Simulation summary

## wurtzite Al0.75Sc0.25N doped with 8.33% Ga on the cation sites, (0001) film, equibiaxial strain +3%, one SQS realization, cell contents Al32Sc12Ga4N48
r²SCAN+rVV10 results
remark: not checked against measurements
piezoelectrically stiffened longitudinal sound velocity along the c axis: 8.59 km s⁻¹

## wurtzite AlN alloyed with In and Y at 8.33% and 8.33% of the cation sites, respectively, unstressed, disorder represented by a single Al40In4Y4N48 quasirandom cell
r²SCAN+rVV10 results
piezoelectrically stiffened longitudinal sound velocity along the c axis: 9.45 km s⁻¹

## wurtzite AlN alloyed with Sr and Ti at 4.17% and 4.17% of the cation sites, respectively, unstressed, disorder represented by a single Al44Sr2Ti2N48 quasirandom cell
HSE results
piezoelectrically stiffened longitudinal sound velocity along the c axis: 10.26 km s⁻¹

## wurtzite AlN with Dy on 25% of the cation sites, stress-free, one quasi-random Al36Dy12N48 cell
GGA-PBEsol results
piezoelectrically stiffened longitudinal sound velocity along the c axis: 7.33 km s⁻¹

## wurtzite Zn0.67Mg0.33O with Al on 8.33% of the cation sites and compensating vacancies on 4.17% of the cation sites, stress-free, one quasi-random Zn26Mg16Al4O48 cell
HSE results
remark: not checked against measurements
piezoelectrically stiffened longitudinal sound velocity along the c axis: 6.59 km s⁻¹

## wurtzite AlN alloyed with Mg and Si at 8.33% and 8.33% of the cation sites, respectively, (0001) film, equibiaxial strain -3%, one SQS realization, cell contents Al40Mg4Si4N48
r²SCAN+rVV10 results
remark: not checked against measurements
piezoelectrically stiffened longitudinal sound velocity along the c axis: 11.64 km s⁻¹

## wurtzite GaN with Fe on 25% of the cation sites, stress-free, one quasi-random Ga36Fe12N48 cell
r²SCAN+rVV10 results
remark: not checked against measurements; the gap is narrow, which makes responses unsure; an electronic state is unsure
piezoelectrically stiffened longitudinal sound velocity along the c axis: 7.87 km s⁻¹

## wurtzite AlN with Sr on 25% of the cation sites and Hf on 25% of the cation sites, stress-free, one quasi-random Al24Sr12Hf12N48 cell
GGA-PBEsol results
piezoelectrically stiffened longitudinal sound velocity along the c axis: 5.32 km s⁻¹

## wurtzite Al0.67Sc0.33N with La on 8.33% of the cation sites, (0001) film at +3% biaxial strain, one quasi-random Al28Sc16La4N48 cell
LDA results
remark: not checked against measurements
piezoelectrically stiffened longitudinal sound velocity along the c axis: 7.67 km s⁻¹

## wurtzite GaN alloyed with Zn and Sn at 12.5% and 12.5% of the cation sites, respectively, unstressed, disorder represented by a single Ga36Zn6Sn6N48 quasirandom cell
r²SCAN+rVV10 results
remark: not checked against measurements
piezoelectrically stiffened longitudinal sound velocity along the c axis: 7.57 km s⁻¹

## wurtzite GaN doped with 41.7% Sc on the cation sites, (0001) film, equibiaxial strain -2%, one SQS realization, cell contents Ga28Sc20N48
r²SCAN+rVV10 results
remark: not checked against measurements
piezoelectrically stiffened longitudinal sound velocity along the c axis: 7.37 km s⁻¹

## wurtzite AlN alloyed with Li and Ta at 4.17% and 4.17% of the cation sites, respectively, unstressed, disorder represented by a single Al44Li2Ta2N48 quasirandom cell
HSE results
piezoelectrically stiffened longitudinal sound velocity along the c axis: 9.89 km s⁻¹

## wurtzite ZnO doped with 25% Be on the cation sites, (0001) film, equibiaxial strain -1%, one SQS realization, cell contents Zn36Be12O48
r²SCAN results
remark: not checked against measurements
piezoelectrically stiffened longitudinal sound velocity along the c axis: 6.89 km s⁻¹

## wurtzite AlN alloyed with In and Lu at 4.17% and 4.17% of the cation sites, respectively, unstressed, disorder represented by a single Al44In2Lu2N48 quasirandom cell
r²SCAN+rVV10 results
piezoelectrically stiffened longitudinal sound velocity along the c axis: 9.85 km s⁻¹

## wurtzite AlN alloyed with Zn and Ti at 8.33% and 8.33% of the cation sites, respectively, (0001) film, equibiaxial strain 0%, one SQS realization, cell contents Al40Zn4Ti4N48
LDA results
remark: not checked against measurements
piezoelectrically stiffened longitudinal sound velocity along the c axis: 9.82 km s⁻¹

## hexagonal wurtzite Al0.67Sc0.33N having Mg on 12.5% of its cation sites and compensating vacancies on 4.17% of its N sites, unstressed, disorder represented by a single Al26Sc16Mg6N46 quasirandom cell
r²SCAN results
piezoelectrically stiffened longitudinal sound velocity along the c axis: 8.13 km s⁻¹